Simulation summary

Crystal & Symmetry & System & Method & Remark & d_min(He-Al) [Å] & d_min(He-Co) [Å] & off-center displacement of He from the vacancy at the nearest ideal Co site [Å] \\
\hline
CoAl & Pm-3m & He trapped at a vacancy of Co, He next to 8 Al and 6 Co & r²SCAN & run without spin, though r2SCAN would give the crystal moments & 2.41 & 2.88 & 0.00 \\